Simulation summary

Compound, Space group, Case, Method, Remark, Result
wurtzite GaN, -, "O_{i} center, total magnetic moment 1 μB for q = -1 and 0 μB for q = -2, metastable configuration at q = -2", HSE06, "one charge is never the lowest (negative U); from an extrapolated curve; such barriers missed their lab check, and real ones can be far lower", classical capture barrier from the configuration-coordinate curves (hole capture at charge -2) 0.97 eV
monoclinic HfO2, "P2_1/c, no. 14", "Se_{O} center, O site type: 3 × Hf at mean 2.08 Å, spin polarization 0 μB at q = 0 and 1 μB at q = -1", HISS, "such barriers missed their lab check, and real ones can be far lower", classical capture barrier from the configuration-coordinate curves (electron capture at charge 0) 0.08 eV
4H-SiC, -, "F_{C} center, quasi-cubic C site, spin moment 1 μB in charge state +2 and 0 μB in charge state +1", r²SCAN, "one charge is never the lowest (negative U); such barriers missed their lab check, and real ones can be far lower", classical capture barrier from the configuration-coordinate curves (hole capture at charge +1) 0.02 eV; Marcus capture barrier (hole capture at charge +1) 0.00 eV
diamond cubic Si, Fd-3m, "Pt on Si's site next to interstitial H, net spin 1 μB at charge 0 and 0 μB at charge -1", DD-r2SCAN, "the spin is unsure; from an extrapolated curve; such barriers missed their lab check, and real ones can be far lower", classical capture barrier from the configuration-coordinate curves (hole capture at charge -1) 0.89 eV
β-Si3N4, -, "(B_{Si} + H_{i}) complex, total magnetic moment 0 μB for q = 0 and 1 μB for q = -1, metastable configuration at q = 0", DD-r2SCAN, "a lower electronic state was found; one charge is never the lowest (negative U); the carrier changes its orbital on the way; one vibration describes it poorly; such barriers missed their lab check, and real ones can be far lower", classical capture barrier from the configuration-coordinate curves (hole capture at charge -1) 0.04 eV